With HSE06 hybrid DFT, we obtain for intermetallic TiNbWAl (P4mm, No. 99) (at 7.5 GPa) (remark: without LO-TO splitting) a highest zone-center phonon frequency of 336 cm-1.